Calculated properties

We ran r²SCAN on Al6Sb5As in P-62m and found that its bulk modulus is 69 GPa.
We ran GGA-PBEsol on SnZnBa2 in Fm-3m and found that its bulk modulus is 28 GPa.
When Pb6S5Te in P2/m is calculated with GGA-PBEsol, the bulk modulus is 57 GPa.
When Ag2Pd7 in P-31m is calculated with SevenNet-l3i5 (machine-learned potential), the bulk modulus is 150 GPa.
We ran PET-OMat-S (machine-learned potential) on Ir8Ti in I4/mmm and found that its bulk modulus is 305 GPa.
When Ag3Br3Cl2 in Cm is calculated with PET-OMat-S (machine-learned potential), the bulk modulus is 11 GPa.
We ran SevenNet-0 (machine-learned potential) on CdAuCs2O in P21/m (remark: doubtful: it relaxed to a cell whose proportions differ from the given one's by over 8%) and found that its bulk modulus is 17 GPa.
When Cu4RhTa in F-43m is calculated with r²SCAN, the bulk modulus is 217 GPa.
We ran PET-OMat-S (machine-learned potential) on Ba4SbAs3 in P1 and found that its bulk modulus is 29 GPa.
We ran GGA-PBEsol on CuNi3Co3 in P63/m and found that its bulk modulus is 225 GPa.
When BiAcKCsTe4 in P2/m is calculated with GGA-PBEsol, the bulk modulus is 26 GPa.
When calcium disulphide in Immm is calculated with MACE-MPA-0 (machine-learned potential), the bulk modulus is 46 GPa.
When Al4RuCo7Ta4 in P-43m is calculated with PET-OMat-S (machine-learned potential), the bulk modulus is 202 GPa.
When Ge3Si11 in Cm is calculated with GFN1-xTB (tight binding), the bulk modulus is 82 GPa.
We ran GGA-PBEsol on Au2CuTe4 in C2/m and found that its bulk modulus is 83 GPa.
When Ga2ZnMg3P2N8 in P1 is calculated with r²SCAN, the bulk modulus is 177 GPa.
We ran HSE on Si2SO3 in C2 and found that its bulk modulus is 32 GPa.
We ran GGA-PBEsol on ZnCaSr4 in P4/mmm and found that its bulk modulus is 17 GPa.
We ran GFN1-xTB (tight binding) on SnSi7C8 in Fmm2 and found that its bulk modulus is 197 GPa.
When Zr2Ru3NiSi3 in Amm2 is calculated with PET-OMat-S (machine-learned potential), the bulk modulus is 191 GPa.
When MnHf3N in Cmcm is calculated with r²SCAN, the bulk modulus is 185 GPa.
When ZnNi8Si2 in Immm is calculated with GGA-PBEsol, the bulk modulus is 207 GPa.
We ran r²SCAN on Ru2NbTa3 in Amm2 and found that its bulk modulus is 244 GPa.
We ran r²SCAN on HgSb2Se2Cl2 in C2/m and found that its bulk modulus is 15 GPa.